Calculated properties

Compound  Space group  System  Functional  Remark  Result
Sc3In2AlN6  P-3m1, No. 164  -  PET-OMAD-S (machine-learned potential)  -  c44 87.12 GPa; Poisson's ratio (Hill) 0.272; speed of sound (longitudinal, polycrystalline) 7.559 km s⁻¹; aggregate shear-wave velocity V_S 4.231 km s⁻¹; θ_D^el 627.6 K
Be3Cd3SeTe5  P3m1, No. 156  -  HSE12  -  calculated E_g^dir 1.825 eV
ScZrZn6  P-6m2, No. 187  -  AM05  -  electronic DOS in a window of about ±0.2 eV centered on the Fermi energy 0.393 states/eV per atom
Y2SiSe  P4/mmm  -  DFT (PBEsol)  -  bulk modulus B_0 79 GPa
CaLa2Zn  P4/mmm, No. 123  -1.6% biaxial strain parallel to (100)  MS-PBEl  -  electronic DOS in a window of about ±0.2 eV centered on the Fermi energy 1.044 states/eV per atom; elastic strain energy 3.327 meV atom⁻¹; average in-plane normal stress (+ tensile, − compressive) -0.903 GPa
SrAgAsO4  Cmcm, No. 63  -  DFT (PBEsol)  -  θ_D^el 293.3 K
Fe3PtPd2  Cmmm, No. 65  -  optB88-vdW  -  electronic DOS in a window of about ±0.2 eV centered on the Fermi energy 0.641 states/eV per atom; spin polarization around the Fermi energy -52.08 %; largest single-site spin moment (m_max) 2.866 Bohr magnetons
RbSrCaO6I  R3  -  PET-OMat-S (machine-learned potential)  -  volume per atom 16.8 Å3/atom
Cu2Ag2Zn  I4/mmm, No. 139  -  DFT (PBEsol)  -  volume per atom 13.9 Å3/atom
BaSrBiF  P4/nmm, No. 129  -  r2SCAN+D4  doubtful  average electronic part of the relative permittivity 6.537; long-wavelength index of refraction (isotropic average) 2.557
Li2HgSiSe2Te2  Fmm2, No. 42  -  PET-MAD-S 1.6 (machine-learned potential)  -  volume per atom 27.3 Å3/atom
Ag7P  Fm-3m, No. 225  -  DFT (PBEsol)  -  calculated VBM–CBM gap 0.00 eV
CdCoNiPb  F-43m, No. 216  -  SevenNet-0 (machine-learned potential)  -  speed of sound (longitudinal, polycrystalline) 3.440 km s⁻¹; aggregate shear-wave velocity V_S 1.217 km s⁻¹; θ_D^el 162.3 K
ordered MgAu2Se1.5S2.5  P1, No. 1  -  DFT (PBEsol)  -  heat of formation -0.42 eV per atom
Na2Al2PoTe3  Fmm2  -  DFT (PBEsol)  -  G_Hill 7.84 GPa; VRH Young's modulus 21.31 GPa; largest normal-mode wavenumber at the simulation cell's Brillouin-zone center 326.4 cm^-1; ΔE_mix vs. I4/mcm NaAlPo2 and I4/mcm NaAlTe2 2.517 meV atom⁻¹; Poisson's ratio (Hill) 0.359; speed of sound (longitudinal, polycrystalline) 2.659 km s⁻¹
MnCo3  R-3m  on the lattice of RuCo3  SevenNet-l3i5 (machine-learned potential)  -  lowest optical phonon frequency at Γ (imaginary shown as negative) 75.18 cm^-1